Calculated properties

We ran DFT-PBEsol on Al3Mo2 in No. 43 and found that its atomic volume is 14.8 Å3/atom.